Computed values

We ran HSE06 hybrid DFT on a neutral Sn interstitial in TiSnSe4 (space group P3m1) (24-atom cell) (remark: doubtful: the moment doesn't fit the electron count, so bands are partly filled on this k-mesh) and found that its theoretical widest gap in the density of states around E_F is 0.338 eV, its theoretical HOMO-LUMO gap is 0.000 eV, its net spin magnetization integrated over the cell is 0.500 μ_B and its maximum spin magnetic moment on a single atom is 0.171 μ_B.

We ran DFT (PBEsol) on a neutral Zr-on-Sn antisite (site 2 of 3) in Hf2ZrSn3N8 (space group P1) (28-atom cell) and found that its theoretical widest gap in the density of states around E_F is 1.505 eV and its theoretical HOMO-LUMO gap is 1.505 eV.

In experiments on Mg0.5Zn0.5O (alloy), the band gap is 4.5 eV (film, metastable solid solution). When a neutral O vacancy (V_O) in MgZnO₂ (magnesium zinc oxide) (space group P4̄m2, #115) (periodic cell with 32 atoms) is calculated with HSE06@PBE, the theoretical widest gap in the density of states around E_F is 3.197 eV and the theoretical HOMO-LUMO gap is 3.197 eV.

In the lab, BC2N (phase not stated) shows a band gap of 2.0 eV. When BC₂N (space group P222₁, #17) is calculated with LDA (VWN), the theoretical widest gap in the density of states around E_F is 2.027 eV and the theoretical HOMO-LUMO gap is 2.027 eV.